Simulation summary

At the OFR2 level, rhombohedral lithium iron titanium oxide (LiFeTi2O6) (space group R3, No. 146) (remark: not the ground state) shows a largest spin moment on one atom of 3.961 μB.
According to PBEsol, the (010) surface plane of monoclinic strontium silver chromium telluride (SrAgCrTe3) (space group P2_1/m, No. 11) (4.2 Å slab) has a largest spin moment on one atom of 3.041 μB.
At the r2SCAN+rVV10 level, the (010) surface of SrCrMn2F8 (space group Cmmm) (11.1 Å film) (remark: not the ground state) shows a largest spin moment on one atom of 4.434 μB.
At the PBEsol level, trigonal barium indium vanadium fluoride (BaInVF6) (space group P3m1, No. 156) shows a largest spin moment on one atom of 1.586 μB.
At the r2SCAN+D3(BJ) level, a sheet of CdI2-type VBr2 (space group P-3m1) (2 layers) (remark: not the ground state) shows a largest spin moment on one atom of 2.719 μB.
According to DD-RSH-CAM, the neutral V_Li defect in monoclinic lithium hydrogen selenide (LiHSe) (space group Cc, No. 9) (calculated in a cell of 72 atoms) has a largest spin moment on one atom of 0.070 μB.
At the HSE06 level, the Mo_Ga defect in delafossite copper gallium oxide (dopant: Mo, 25%) (remark: doubtful: two programs disagree under PBEsol) shows a largest spin moment on one atom of 2.531 μB.
At the optPBE-vdW level, a (100)-cut slab of NiSr2O3Cl (about 8 Å thick, with manganese in place of the outermost nickel) shows a largest spin moment on one atom of 2.986 μB.